Relaxed structures from a DFT study of S substituting for Al at the coincidence interface of RuAl(110) with O-terminated α-quartz SiO2(0001)

They can include metastable forms and reference structures, such as a clean host or a free molecule. Learned potentials proposed many of the starting structures, and made any amorphous part.

A periodic cell (Al65O72Ru66SSi30), relaxed in r2SCAN with the first 38 atoms held:
234
Lattice="0 8.4365 0 -14.9137 0 0 -0.4803 -0.4658 24.4985" pbc="T T T"
Si -7.204 1.386 21.048
Si -12.244 1.448 21.085
Si -4.684 5.603 21.059
Si -9.737 5.685 21.062
Si -2.287 1.564 21.209
Si -14.626 5.866 21.15
O -5.94 1.934 21.897
O -3.353 5.96 21.913
O -13.342 0.714 22.037
O -10.944 1.733 22.004
O -10.786 4.905 22.041
O -5.75 5.009 22.131
O -13.321 6.007 22.081
O -8.534 6.11 22.073
O -8.107 0.61 22.187
O -1.005 1.626 22.215
O -3.445 1.168 22.319
O -0.766 5.387 22.341
Al -2.356 5.418 23.339
Al -5.171 1.172 23.378
Al -14.395 1.254 23.397
Ru -10.044 3.383 23.498
Ru -6.549 3.363 23.513
Al -11.093 0.989 23.643
Al -8.234 5.227 23.639
Al -11.251 5.661 23.627
Ru -9.485 7.542 23.556
Ru -12.856 7.611 23.581
Ru -3.693 7.573 23.608
Al -8.305 1.555 23.715
Ru -0.801 3.388 23.709
Al -14.129 5.356 23.68
Ru -6.838 7.683 23.672
Al -2.236 1.227 23.808
Ru -3.743 3.349 23.796
Al -5.337 5.646 23.759
Ru -0.823 7.485 23.801
Ru -12.723 3.238 23.884
Ru -6.24 1.714 1.102
Ru -12.243 1.814 1.055
Ru -3.237 5.908 1.109
Ru -9.242 5.956 1.14
Ru -0.34 6.009 1.144
Ru -9.26 1.723 1.184
Ru -0.239 1.698 1.197
Ru -3.334 1.758 1.185
Al -7.766 3.839 1.162
Al -4.839 3.865 1.241
Ru -12.213 5.925 1.178
Ru -6.3 5.962 1.179
Al -10.737 8.048 1.161
Al -4.755 8.052 1.2
Al -1.735 3.816 1.291
Al -13.814 3.893 1.319
Al -10.633 3.872 1.312
Al -13.644 8.058 1.262
Al -7.776 8.065 1.259
Al -1.859 8.105 1.276
Al -13.68 1.721 3.328
Al -10.747 1.735 3.316
Al -7.733 1.713 3.295
Al -4.806 1.737 3.307
Al -1.78 1.722 3.299
Ru -12.224 3.835 3.336
Ru -9.215 3.821 3.341
Ru -6.284 3.847 3.282
Ru -3.282 3.828 3.305
Al -10.717 5.937 3.317
Al -4.745 5.941 3.263
Al -13.711 5.952 3.313
Al -7.784 5.961 3.309
Al -1.792 5.95 3.307
Ru -12.195 8.05 3.316
Ru -6.253 8.05 3.321
Ru -9.256 8.062 3.314
Ru -3.299 8.064 3.313
Ru -0.285 8.054 3.303
Ru -0.293 3.834 3.369
Ru -6.256 1.727 5.434
Ru -3.282 1.731 5.401
Ru -0.277 1.721 5.428
Al -10.775 3.825 5.408
Al -7.698 3.836 5.405
Al -4.774 3.835 5.377
Al -1.805 3.83 5.426
Ru -6.245 5.948 5.383
Ru -3.269 5.944 5.395
Ru -0.291 5.94 5.417
Al -13.735 8.043 5.399
Al -10.685 8.05 5.427
Al -7.77 8.055 5.429
Al -4.752 8.06 5.427
Al -1.776 8.058 5.392
Ru -12.217 1.689 5.479
Ru -9.238 1.741 5.471
Al -13.666 3.831 5.452
Ru -9.243 5.916 5.464
Ru -12.209 5.956 5.472
Al -7.712 1.688 7.534
Al -1.803 1.735 7.472
Ru -9.226 3.812 7.514
Ru -0.281 3.818 7.501
Ru -3.325 3.855 7.504
Al -13.749 5.9 7.511
Al -1.754 5.948 7.517
Al -7.719 5.987 7.462
Al -4.741 5.978 7.459
Ru -3.207 8.049 7.506
Ru -6.235 8.056 7.518
Al -13.703 1.748 7.566
Al -10.746 1.702 7.592
Al -4.726 1.717 7.554
Ru -6.256 3.842 7.559
Al -10.721 5.93 7.575
Ru -12.254 8.029 7.553
Ru -0.246 8.056 7.575
Ru -12.136 3.811 7.7
Ru -9.304 8.048 7.682
Al -1.811 3.911 9.433
Al -4.688 8.154 9.538
Al -13.905 3.806 9.621
Ru -7.858 3.924 9.556
Ru -6.167 5.934 9.613
Al -7.525 8.086 9.648
Ru -9.191 1.663 9.682
Ru -0.364 1.702 9.668
Ru -6.238 1.764 9.726
Al -4.709 3.718 9.678
Ru -12.324 5.849 9.668
Ru -9.107 6.041 9.682
Ru -3.313 5.994 9.667
Ru -13.596 8.041 9.674
Al -1.746 7.99 9.661
Ru -3.125 1.722 9.781
Ru -10.397 3.878 9.794
Ru -0.28 5.93 9.775
Ru -11.003 8.063 9.781
Ru -12.252 1.775 9.883
S -4.763 5.473 11.35
Ru -12.198 3.619 11.474
Ru -9.23 7.844 11.469
Al -7.666 2.511 11.596
Al -10.845 5.941 11.621
Al -1.499 2.557 11.738
Al -1.882 5.621 11.71
Al -14.061 1.107 11.778
Al -4.747 1.483 11.775
Al -7.419 5.797 11.772
Al -10.444 1.81 11.941
Al -13.618 6.298 11.928
O -2.258 3.994 12.633
O -5.027 0.005 12.662
O -7.41 4.22 12.681
O -13.534 4.646 12.841
O -14.483 8.005 12.767
O -8.988 2.452 12.94
O -11.97 6.668 12.943
O -10.431 0.386 13.043
O -14.908 2.373 12.959
O -4.504 2.642 13.055
O -1.83 6.658 13.085
O -7.199 6.931 13.079
Si -3.475 3.618 13.747
Si -6.073 7.896 13.732
Si -0.851 7.68 13.796
Si -14.078 3.504 13.862
Si -8.4 3.663 13.864
Si -11.271 7.778 13.931
O -1.697 0.537 14.301
O -6.921 0.695 14.388
O -9.541 4.678 14.37
O -4.21 4.896 14.375
O -12.404 0.173 14.724
O -12.926 2.74 14.736
O -2.681 2.886 14.95
O -15.014 4.33 14.884
O -10.287 7.071 15.009
O -5.274 7.194 14.98
O -7.57 3.113 15.124
O -15.069 7.014 15.092
Si -2.138 1.502 15.536
Si -12.364 1.504 15.64
Si -9.685 5.714 15.631
Si -4.615 5.865 15.596
Si -7.126 1.641 15.662
Si -14.726 5.626 15.815
O -10.85 1.767 16.158
O -13.172 5.693 16.236
O -8.234 5.907 16.296
O -0.825 1.845 16.401
O -3.252 6.146 16.441
O -3.258 0.864 16.513
O -5.757 1.788 16.493
O -8.317 1.087 16.605
O -5.697 5.183 16.604
O -10.691 5.122 16.753
O -13.277 1.213 16.936
O -0.732 5.471 17.114
Si -9.757 1.331 17.291
Si -4.585 1.152 17.394
Si -12.132 5.399 17.433
Si -7.111 5.403 17.357
Si -14.748 1.374 17.568
Si -2.262 5.599 17.588
O -5.046 -0.251 18.036
O -10.163 -0.056 18.024
O -7.543 4.015 18.076
O -2.687 4.128 18.084
O -0.367 -0.018 18.186
O -12.623 4.089 18.241
O -9.669 2.514 18.39
O -7.003 6.535 18.508
O -12.079 6.653 18.451
O -4.302 2.172 18.623
O -14.687 2.491 18.733
O -2.241 6.632 18.836
Si -8.615 3.465 19.164
Si -6.03 7.623 19.187
Si -11.117 7.743 19.166
Si -3.544 3.436 19.252
Si -13.647 3.551 19.369
Si -1.248 7.777 19.375
O -6.886 0.389 19.823
O -11.991 0.502 19.801
O -9.365 4.723 19.824
O -4.548 4.527 19.861
O -14.507 4.762 19.994
O -2.177 0.448 20.074
O -7.931 2.652 20.368
O -10.303 7.037 20.366
O -5.183 6.978 20.388
O -2.587 2.965 20.484
O -15.144 7.231 20.5
O -12.823 2.861 20.562

A periodic cell (Al65O72Ru66SSi30), relaxed in r2SCAN with the first 38 atoms held:
234
Lattice="0 8.4365 0 -14.9137 0 0 -0.4803 -0.4658 24.4985" pbc="T T T"
Si -7.204 1.386 21.048
Si -12.244 1.448 21.085
Si -4.684 5.603 21.059
Si -9.737 5.685 21.062
Si -2.287 1.564 21.209
Si -14.626 5.866 21.15
O -5.94 1.934 21.897
O -3.353 5.96 21.913
O -13.342 0.714 22.037
O -10.944 1.733 22.004
O -10.786 4.905 22.041
O -5.75 5.009 22.131
O -13.321 6.007 22.081
O -8.534 6.11 22.073
O -8.107 0.61 22.187
O -1.005 1.626 22.215
O -3.445 1.168 22.319
O -0.766 5.387 22.341
Al -2.356 5.418 23.339
Al -5.171 1.172 23.378
Al -14.395 1.254 23.397
Ru -10.044 3.383 23.498
Ru -6.549 3.363 23.513
Al -11.093 0.989 23.643
Al -8.234 5.227 23.639
Al -11.251 5.661 23.627
Ru -9.485 7.542 23.556
Ru -12.856 7.611 23.581
Ru -3.693 7.573 23.608
Al -8.305 1.555 23.715
Ru -0.801 3.388 23.709
Al -14.129 5.356 23.68
Ru -6.838 7.683 23.672
Al -2.236 1.227 23.808
Ru -3.743 3.349 23.796
Al -5.337 5.646 23.759
Ru -0.823 7.485 23.801
Ru -12.723 3.238 23.884
Ru -6.244 1.714 1.102
Ru -12.248 1.814 1.055
Ru -3.241 5.905 1.11
Ru -9.248 5.955 1.141
Ru -0.345 6.006 1.146
Ru -9.265 1.724 1.184
Ru -0.243 1.698 1.198
Ru -3.339 1.758 1.185
Al -7.772 3.839 1.164
Al -4.846 3.864 1.246
Ru -12.218 5.923 1.181
Ru -6.304 5.961 1.18
Al -10.744 8.048 1.16
Al -4.761 8.051 1.198
Al -1.741 3.814 1.294
Al -13.818 3.892 1.324
Al -10.639 3.871 1.316
Al -13.65 8.057 1.26
Al -7.783 8.064 1.256
Al -1.863 8.102 1.272
Al -13.69 1.72 3.33
Al -10.764 1.734 3.313
Al -7.741 1.711 3.29
Al -4.817 1.732 3.303
Al -1.789 1.719 3.299
Ru -12.234 3.835 3.345
Ru -9.224 3.818 3.349
Ru -6.298 3.847 3.292
Ru -3.293 3.825 3.312
Al -13.73 5.948 3.319
Al -10.726 5.933 3.321
Al -4.755 5.936 3.27
Al -1.8 5.946 3.313
Al -7.795 5.957 3.31
Ru -12.21 8.045 3.314
Ru -6.267 8.042 3.315
Ru -9.27 8.061 3.309
Ru -3.306 8.057 3.303
Ru -0.293 8.052 3.3
Ru -0.304 3.831 3.375
Ru -6.272 1.719 5.422
Ru -3.294 1.725 5.391
Ru -0.288 1.721 5.431
Al -10.777 3.824 5.433
Al -7.721 3.829 5.431
Al -4.796 3.834 5.389
Al -1.82 3.828 5.438
Ru -6.264 5.943 5.395
Ru -3.282 5.942 5.403
Ru -0.314 5.937 5.438
Al -13.756 8.037 5.401
Al -10.707 8.041 5.417
Al -7.8 8.049 5.412
Al -4.759 8.051 5.406
Al -1.785 8.057 5.378
Ru -12.232 1.684 5.484
Ru -9.257 1.741 5.46
Al -13.683 3.827 5.463
Ru -12.234 5.948 5.468
Ru -9.255 5.913 5.464
Al -7.747 1.679 7.521
Al -4.743 1.722 7.524
Al -1.814 1.738 7.465
Ru -3.352 3.84 7.508
Ru -0.3 3.823 7.52
Al -13.76 5.895 7.528
Al -10.748 5.916 7.536
Al -4.763 5.948 7.467
Al -7.735 5.958 7.474
Ru -6.261 8.059 7.472
Ru -3.216 8.051 7.487
Al -13.728 1.743 7.576
Al -10.77 1.707 7.584
Ru -9.211 3.791 7.593
Ru -6.307 3.798 7.606
Al -1.804 5.936 7.562
Ru -12.274 8.023 7.557
Ru -0.278 8.046 7.58
Ru -12.15 3.803 7.715
Ru -9.339 8.06 7.658
Al -4.712 8.152 9.422
Al -1.852 3.937 9.452
Ru -6.225 5.906 9.588
Ru -9.207 5.981 9.584
Al -7.543 7.986 9.56
Ru -9.181 1.63 9.746
Ru -6.266 1.728 9.713
Ru -0.401 1.692 9.671
Al -13.95 3.803 9.653
Al -4.757 3.793 9.686
Ru -7.842 3.867 9.707
Ru -12.322 5.821 9.676
Ru -13.641 8.022 9.678
Al -1.813 7.993 9.681
Ru -3.172 1.755 9.759
Ru -10.423 3.836 9.829
Ru -3.395 5.988 9.757
Ru -0.307 5.956 9.776
Ru -11.049 8.032 9.757
Ru -12.275 1.749 9.893
Ru -9.169 7.782 11.41
S -7.706 1.251 11.451
Ru -12.283 3.663 11.457
Al -10.83 5.909 11.648
Al -4.934 6.628 11.598
Al -4.623 1.491 11.717
Al -1.507 2.554 11.72
Al -1.987 5.635 11.726
Al -14.081 1.107 11.781
Al -7.595 5.808 11.751
Al -10.544 1.77 11.952
Al -13.606 6.325 11.957
O -7.82 4.25 12.479
O -4.83 -0.119 12.602
O -2.299 3.955 12.637
O -13.607 4.681 12.844
O -14.485 7.99 12.787
O -6.314 6.471 12.948
O -10.363 0.282 12.966
O -14.934 2.377 12.968
O -11.947 6.633 12.982
O -4.55 2.584 13.069
O -1.802 6.61 13.148
O -9.892 2.755 13.206
Si -8.662 3.626 13.695
Si -3.5 3.569 13.741
Si -0.832 7.656 13.839
Si -5.817 7.775 13.816
Si -14.113 3.522 13.864
Si -11.23 7.769 13.933
O -1.697 0.511 14.329
O -4.219 4.891 14.324
O -6.924 0.357 14.362
O -9.39 4.835 14.499
O -12.373 0.238 14.628
O -12.939 2.774 14.713
O -7.642 2.867 14.733
O -15.03 4.336 14.915
O -2.724 2.859 14.96
O -15.041 7.015 15.146
O -10.29 7.156 15.101
O -4.953 7.263 15.074
Si -7.187 1.524 15.483
Si -12.361 1.532 15.596
Si -2.15 1.486 15.552
Si -4.499 5.813 15.629
Si -9.617 5.82 15.724
Si -14.671 5.617 15.845
O -10.876 1.788 16.175
O -13.102 5.665 16.211
O -5.803 1.723 16.316
O -0.854 1.859 16.421
O -3.118 6.002 16.438
O -8.175 6.083 16.404
O -3.284 0.858 16.516
O -8.349 1.05 16.502
O -5.665 5.216 16.586
O -13.299 1.194 16.865
O -10.611 5.2 16.851
O -0.613 5.446 17.19
Si -4.655 1.174 17.32
Si -9.752 1.323 17.256
Si -7.066 5.436 17.389
Si -12.092 5.421 17.451
Si -14.739 1.377 17.553
Si -2.153 5.538 17.639
O -5.082 -0.212 18.025
O -10.15 -0.054 18.019
O -7.537 4.024 18.03
O -2.601 4.081 18.139
O -15.268 -0.011 18.186
O -12.587 4.113 18.263
O -9.619 2.498 18.359
O -4.406 2.254 18.511
O -12.113 6.691 18.454
O -6.911 6.474 18.61
O -14.645 2.495 18.713
O -2.207 6.621 18.838
Si -8.592 3.47 19.142
Si -3.581 3.431 19.232
Si -5.992 7.635 19.222
Si -11.115 7.755 19.159
Si -13.626 3.561 19.37
Si -1.23 7.784 19.376
O -6.887 0.377 19.837
O -11.979 0.52 19.795
O -4.556 4.559 19.829
O -9.347 4.716 19.828
O -14.509 4.758 19.997
O -2.168 0.453 20.067
O -7.901 2.657 20.345
O -10.307 7.03 20.355
O -5.116 7.021 20.417
O -2.667 2.937 20.482
O -15.132 7.239 20.505
O -12.823 2.866 20.574

A periodic cell (Al65O72Ru66SSi30), relaxed in r2SCAN with the first 38 atoms held:
234
Lattice="0 8.4365 0 -14.9137 0 0 -0.4803 -0.4658 24.4985" pbc="T T T"
Si -7.204 1.386 21.048
Si -12.244 1.448 21.085
Si -4.684 5.603 21.059
Si -9.737 5.685 21.062
Si -2.287 1.564 21.209
Si -14.626 5.866 21.15
O -5.94 1.934 21.897
O -3.353 5.96 21.913
O -13.342 0.714 22.037
O -10.944 1.733 22.004
O -10.786 4.905 22.041
O -5.75 5.009 22.131
O -13.321 6.007 22.081
O -8.534 6.11 22.073
O -8.107 0.61 22.187
O -1.005 1.626 22.215
O -3.445 1.168 22.319
O -0.766 5.387 22.341
Al -2.356 5.418 23.339
Al -5.171 1.172 23.378
Al -14.395 1.254 23.397
Ru -10.044 3.383 23.498
Ru -6.549 3.363 23.513
Al -11.093 0.989 23.643
Al -8.234 5.227 23.639
Al -11.251 5.661 23.627
Ru -9.485 7.542 23.556
Ru -12.856 7.611 23.581
Ru -3.693 7.573 23.608
Al -8.305 1.555 23.715
Ru -0.801 3.388 23.709
Al -14.129 5.356 23.68
Ru -6.838 7.683 23.672
Al -2.236 1.227 23.808
Ru -3.743 3.349 23.796
Al -5.337 5.646 23.759
Ru -0.823 7.485 23.801
Ru -12.723 3.238 23.884
Ru -6.232 1.722 1.098
Ru -12.244 1.823 1.052
Ru -3.233 5.919 1.113
Ru -9.238 5.966 1.137
Ru -0.339 6.019 1.147
Ru -9.259 1.734 1.178
Ru -0.24 1.708 1.197
Ru -3.33 1.768 1.186
Al -7.76 3.847 1.159
Al -4.833 3.877 1.241
Ru -12.215 5.936 1.179
Ru -6.297 5.973 1.18
Al -10.736 8.056 1.159
Al -4.748 8.06 1.2
Al -1.733 3.828 1.291
Al -13.815 3.905 1.321
Al -10.633 3.885 1.309
Al -13.645 8.069 1.262
Al -7.774 8.075 1.257
Al -1.855 8.115 1.281
Al -13.685 1.742 3.32
Al -7.712 1.731 3.27
Al -1.778 1.739 3.299
Al -10.749 1.754 3.296
Al -4.793 1.754 3.307
Ru -9.207 3.838 3.329
Ru -3.273 3.849 3.308
Ru -12.227 3.86 3.334
Ru -6.271 3.869 3.281
Al -13.723 5.97 3.322
Al -10.711 5.954 3.312
Al -7.778 5.979 3.308
Al -4.735 5.959 3.271
Al -1.783 5.97 3.318
Ru -12.198 8.064 3.316
Ru -9.255 8.079 3.308
Ru -6.244 8.063 3.315
Ru -3.29 8.078 3.319
Ru -0.278 8.072 3.313
Ru -0.293 3.855 3.376
Ru -12.218 1.717 5.441
Ru -9.208 1.762 5.415
Ru -6.244 1.751 5.42
Ru -3.267 1.752 5.406
Ru -0.279 1.754 5.429
Al -10.76 3.852 5.386
Al -7.688 3.865 5.395
Al -4.752 3.866 5.376
Al -1.804 3.86 5.439
Ru -6.235 5.976 5.391
Ru -3.254 5.982 5.413
Al -13.74 8.071 5.427
Al -10.689 8.077 5.43
Al -7.762 8.075 5.412
Al -4.745 8.086 5.432
Al -1.753 8.087 5.407
Al -13.672 3.866 5.46
Ru -9.241 5.946 5.457
Ru -12.213 5.993 5.466
Ru -0.296 5.968 5.455
Al -10.685 1.735 7.448
Al -7.708 1.729 7.516
Al -13.711 1.794 7.517
Al -4.712 1.764 7.545
Al -1.778 1.772 7.498
Ru -9.204 3.856 7.5
Ru -6.24 3.86 7.538
Ru -3.312 3.882 7.522
Ru -0.297 3.862 7.527
Al -13.744 5.95 7.54
Al -7.706 6.015 7.464
Al -4.728 6.008 7.471
Ru -6.251 8.106 7.507
Ru -3.186 8.099 7.509
Ru -12.106 3.86 7.646
Al -10.737 5.98 7.562
Al -1.772 5.988 7.592
Ru -12.259 8.08 7.599
Ru -0.241 8.101 7.644
Ru -9.283 8.075 7.662
Al -4.69 8.218 9.438
Ru -7.824 3.954 9.545
Al -1.818 3.955 9.511
Ru -9.214 1.682 9.62
Ru -12.126 1.792 9.595
Al -13.846 3.879 9.563
Ru -9.146 6.047 9.629
Ru -6.213 5.984 9.582
Ru -6.204 1.821 9.713
Ru -0.252 1.764 9.749
Al -4.723 3.852 9.678
Ru -12.314 5.841 9.715
Al -7.533 8.138 9.705
Al -1.779 8.055 9.723
Ru -3.098 1.79 9.801
Ru -10.396 3.873 9.766
Ru -3.377 6.042 9.765
Ru -0.295 5.976 9.81
Ru -13.564 8.021 9.782
Ru -10.953 8.032 9.778
S -13.551 1.312 11.303
Al -7.689 2.483 11.544
Ru -12.264 3.587 11.497
Ru -9.302 7.779 11.479
Al -4.941 6.698 11.601
Al -4.709 1.522 11.722
Al -10.828 5.792 11.694
Al -7.562 5.801 11.724
Al -10.429 1.83 11.847
Al -2.134 5.611 11.815
Al -1.526 2.511 11.868
Al -13.65 6.223 12.13
O -4.8 -0.116 12.626
O -2.492 3.946 12.62
O -7.504 4.208 12.626
O -10.578 0.398 12.947
O -8.983 2.36 12.923
O -13.575 4.524 12.867
O -11.958 6.571 12.98
O -6.391 6.565 12.953
O -14.645 7.394 12.987
O -4.67 2.549 13.134
O -0.358 2.507 13.187
O -2.147 6.515 13.294
Si -3.605 3.537 13.786
Si -8.408 3.589 13.835
Si -5.81 7.82 13.833
Si -14.235 3.462 13.933
Si -1.029 7.466 13.938
Si -11.29 7.747 13.904
O -1.799 0.445 14.29
O -6.877 0.483 14.338
O -9.53 4.576 14.428
O -4.341 4.843 14.385
O -13.028 2.651 14.713
O -12.401 0.078 14.775
O -10.198 7.059 14.911
O -2.795 2.814 14.977
O -7.482 2.988 15.005
O -14.999 4.412 14.99
O -5.008 7.259 15.11
O -0.491 7.012 15.41
Si -2.151 1.442 15.518
Si -12.415 1.454 15.624
Si -7.114 1.521 15.589
Si -9.673 5.703 15.612
Si -4.521 5.811 15.666
Si -14.753 5.661 15.965
O -10.891 1.758 16.131
O -0.821 1.821 16.349
O -13.176 5.831 16.268
O -8.206 5.89 16.263
O -5.754 1.651 16.43
O -3.124 5.979 16.449
O -8.358 1.025 16.488
O -3.223 0.827 16.58
O -10.699 5.182 16.746
O -5.669 5.231 16.655
O -13.29 1.173 16.95
Si -9.773 1.315 17.233
O -0.623 5.338 17.334
Si -4.58 1.103 17.401
Si -12.141 5.439 17.44
Si -7.109 5.416 17.371
Si -14.772 1.362 17.547
Si -2.186 5.505 17.674
O -10.164 -0.06 18
O -5.035 -0.295 18.058
O -7.532 4.023 18.076
O -2.676 4.049 18.133
O -0.404 -0.016 18.188
O -12.649 4.108 18.205
O -9.625 2.503 18.323
O -12.065 6.645 18.509
O -7.042 6.552 18.518
O -4.387 2.167 18.613
O -14.704 2.492 18.705
O -2.256 6.603 18.866
Si -8.615 3.459 19.151
Si -6.043 7.615 19.202
Si -11.094 7.751 19.173
Si -3.596 3.403 19.268
Si -13.658 3.548 19.343
Si -1.264 7.767 19.379
O -6.886 0.398 19.817
O -11.966 0.503 19.809
O -9.38 4.707 19.822
O -4.573 4.534 19.85
O -14.506 4.745 20.014
O -2.191 0.444 20.077
O -7.94 2.644 20.36
O -5.206 6.977 20.408
O -10.259 7.052 20.364
O -12.82 2.848 20.524
O -2.645 2.954 20.507
O -15.147 7.23 20.498

A periodic cell (Al65O72Ru66SSi30), relaxed in r2SCAN with the first 38 atoms held:
234
Lattice="0 8.4365 0 -14.9137 0 0 -0.4803 -0.4658 24.4985" pbc="T T T"
Si -7.204 1.386 21.048
Si -12.244 1.448 21.085
Si -4.684 5.603 21.059
Si -9.737 5.685 21.062
Si -2.287 1.564 21.209
Si -14.626 5.866 21.15
O -5.94 1.934 21.897
O -3.353 5.96 21.913
O -13.342 0.714 22.037
O -10.944 1.733 22.004
O -10.786 4.905 22.041
O -5.75 5.009 22.131
O -13.321 6.007 22.081
O -8.534 6.11 22.073
O -8.107 0.61 22.187
O -1.005 1.626 22.215
O -3.445 1.168 22.319
O -0.766 5.387 22.341
Al -2.356 5.418 23.339
Al -5.171 1.172 23.378
Al -14.395 1.254 23.397
Ru -10.044 3.383 23.498
Ru -6.549 3.363 23.513
Al -11.093 0.989 23.643
Al -8.234 5.227 23.639
Al -11.251 5.661 23.627
Ru -9.485 7.542 23.556
Ru -12.856 7.611 23.581
Ru -3.693 7.573 23.608
Al -8.305 1.555 23.715
Ru -0.801 3.388 23.709
Al -14.129 5.356 23.68
Ru -6.838 7.683 23.672
Al -2.236 1.227 23.808
Ru -3.743 3.349 23.796
Al -5.337 5.646 23.759
Ru -0.823 7.485 23.801
Ru -12.723 3.238 23.884
Ru -6.237 1.713 1.101
Ru -12.243 1.814 1.054
Ru -3.235 5.906 1.111
Ru -9.241 5.954 1.141
Ru -0.34 6.007 1.145
Ru -9.258 1.722 1.183
Ru -0.24 1.698 1.196
Ru -3.334 1.758 1.186
Al -7.762 3.839 1.163
Al -4.838 3.864 1.244
Ru -12.213 5.922 1.179
Ru -6.297 5.961 1.18
Al -10.736 8.047 1.158
Al -4.753 8.05 1.199
Al -1.735 3.815 1.293
Al -13.813 3.891 1.324
Al -10.632 3.869 1.314
Al -13.644 8.057 1.259
Al -7.773 8.062 1.255
Al -1.86 8.102 1.273
Al -13.679 1.719 3.322
Al -10.748 1.73 3.312
Al -7.721 1.707 3.288
Al -4.803 1.732 3.307
Al -1.784 1.718 3.297
Ru -12.222 3.833 3.343
Ru -9.21 3.813 3.344
Ru -6.28 3.844 3.289
Ru -3.278 3.826 3.311
Al -13.72 5.946 3.318
Al -10.714 5.93 3.32
Al -4.741 5.934 3.272
Al -1.786 5.946 3.315
Al -7.776 5.954 3.307
Ru -12.197 8.041 3.309
Ru -6.247 8.04 3.317
Ru -9.252 8.056 3.305
Ru -3.296 8.055 3.311
Ru -0.286 8.052 3.296
Ru -0.295 3.83 3.375
Ru -6.248 1.716 5.432
Ru -3.279 1.72 5.4
Ru -0.279 1.725 5.422
Al -10.758 3.815 5.423
Al -7.691 3.823 5.417
Al -4.766 3.833 5.386
Al -1.807 3.829 5.442
Ru -6.239 5.937 5.396
Ru -3.259 5.946 5.407
Ru -0.292 5.934 5.444
Al -13.755 8.038 5.381
Al -10.679 8.039 5.401
Al -7.761 8.041 5.41
Al -4.752 8.049 5.429
Al -1.763 8.056 5.384
Ru -12.22 1.683 5.468
Ru -9.224 1.731 5.456
Al -13.67 3.827 5.46
Ru -12.215 5.948 5.471
Ru -9.231 5.903 5.456
Al -13.729 1.746 7.548
Al -10.742 1.7 7.531
Al -7.708 1.667 7.536
Al -1.787 1.743 7.467
Ru -3.329 3.841 7.519
Ru -0.279 3.833 7.527
Al -13.73 5.892 7.547
Al -10.714 5.91 7.534
Al -7.699 5.957 7.476
Al -4.729 5.962 7.464
Ru -12.267 8.024 7.505
Ru -6.249 8.053 7.515
Ru -3.185 8.056 7.498
Al -4.724 1.718 7.551
Ru -9.173 3.795 7.562
Ru -6.267 3.806 7.59
Al -1.776 5.94 7.571
Ru -9.296 8.021 7.631
Ru -0.247 8.042 7.595
Ru -12.142 3.809 7.698
Al -4.675 8.167 9.433
Al -1.82 3.95 9.466
Ru -9.226 1.533 9.636
Ru -6.178 5.902 9.591
Ru -9.145 5.954 9.597
Ru -0.368 1.697 9.669
Al -13.895 3.808 9.652
Ru -7.803 3.797 9.667
Al -4.731 3.791 9.701
Ru -13.58 7.982 9.659
Ru -11.001 8.031 9.658
Al -7.551 7.993 9.686
Al -1.771 7.989 9.694
Ru -12.272 1.718 9.781
Ru -6.217 1.725 9.757
Ru -3.107 1.77 9.78
Ru -10.376 3.694 9.765
Ru -12.173 5.764 9.786
Ru -0.241 5.944 9.822
Ru -3.357 5.995 9.764
S -10.661 5.268 11.397
Ru -12.211 3.401 11.524
Ru -9.399 7.747 11.459
Al -7.797 1.549 11.604
Al -4.824 6.702 11.616
Al -4.641 1.552 11.735
Al -7.477 5.915 11.7
Al -14.071 1.21 11.824
Al -1.534 2.588 11.76
Al -1.937 5.677 11.761
Al -13.541 6.084 11.926
Al -10.499 1.697 11.998
O -4.645 -0.062 12.655
O -2.309 4.016 12.663
O -14.658 -0.146 12.813
O -13.458 4.481 12.839
O -7.842 4.631 12.788
O -8.921 2.292 12.884
O -6.247 6.638 12.892
O -10.523 0.22 13.024
O -15.043 2.443 13
O -4.528 2.638 13.1
O -12.42 6.789 13.059
O -1.838 6.696 13.152
Si -8.463 3.592 13.792
Si -3.497 3.639 13.776
Si -0.899 7.793 13.83
Si -5.714 7.883 13.809
Si -14.132 3.481 13.91
Si -11.435 7.642 13.938
O -6.826 0.524 14.268
O -4.232 4.98 14.305
O -1.85 0.577 14.364
O -9.695 4.227 14.627
O -13.049 2.674 14.819
O -10.353 6.781 14.812
O -12.318 0.135 14.912
O -7.388 3.006 14.865
O -15.017 4.447 14.851
O -2.759 2.959 15.044
O -15.102 7.123 15.136
O -4.991 7.328 15.13
Si -7.103 1.566 15.524
Si -2.167 1.567 15.596
Si -9.764 5.515 15.617
Si -4.529 5.857 15.637
Si -12.385 1.501 15.732
Si -14.707 5.722 15.805
O -10.889 1.861 16.233
O -13.149 5.76 16.223
O -8.27 5.817 16.195
O -8.369 1.072 16.405
O -5.775 1.665 16.424
O -0.807 1.895 16.396
O -5.707 5.227 16.549
O -3.169 6.027 16.473
O -3.232 0.923 16.625
O -10.703 5.14 16.877
O -13.286 1.213 17.039
O -0.653 5.479 17.146
Si -9.739 1.331 17.247
Si -7.139 5.42 17.293
Si -4.612 1.154 17.421
Si -12.173 5.429 17.465
Si -14.78 1.383 17.595
Si -2.176 5.535 17.638
O -10.153 -0.061 17.982
O -5.021 -0.249 18.089
O -7.508 4.045 18.068
O -2.609 4.061 18.117
O -0.436 -0.013 18.171
O -12.706 4.11 18.233
O -9.55 2.468 18.376
O -7.04 6.59 18.411
O -12.118 6.678 18.492
O -4.414 2.235 18.612
O -14.744 2.475 18.787
O -2.223 6.579 18.875
Si -8.568 3.476 19.163
Si -6.064 7.618 19.182
Si -11.101 7.754 19.15
Si -3.558 3.433 19.252
Si -13.685 3.541 19.381
Si -1.26 7.765 19.387
O -6.919 0.389 19.813
O -11.952 0.521 19.801
O -4.528 4.565 19.834
O -9.354 4.709 19.83
O -14.544 4.748 20.013
O -2.198 0.431 20.087
O -10.279 7.036 20.342
O -7.883 2.682 20.379
O -5.253 6.956 20.395
O -2.626 2.952 20.492
O -15.129 7.24 20.498
O -12.829 2.859 20.557
